Computed values

formula & case & functional & remark & result \\
\hline
AlN(0001), with NH2 on three in four of the top Al atoms and NH3 on the rest & reaction Mo(cht)(CO)3 → Mo(cht)(CO)2* + CO (Mo(cht)(CO)3 = tricarbonyl(cycloheptatriene)molybdenum), 1.00 nm² cell, gas at 10 Pa & transition-state theory on r2SCAN+rVV10 & this method missed its lab check on sticking probabilities; the polar slab has an unscreened field & Arrhenius parameter E$_a$ for the rate constant from the adsorbed state at 250 °C 1.73 eV; log10 A (s⁻¹), reaction from the adsorbed state, 250 °C 12.8; log10 of the surface reaction rate constant relative to the adsorbed state, k in s⁻¹, T = 250 °C -3.9; log10 k$_r$ (reverse reaction, k$_r$ in s⁻¹) at 250 °C 7.2; log10 γ (γ = reaction probability per collision) at 250 °C -15.8 \\
W at the Σ3 (110) twist grain boundary in bcc Mo & most stable site, one solute atom per 0.84 nm² & r²SCAN & - & distance from the W solute to the nearest Mo atom 2.71 Å; net atomic charge of the W solute (Bader) -0.14 e; Voronoi cell volume of the W solute 15.5 Å^3 \\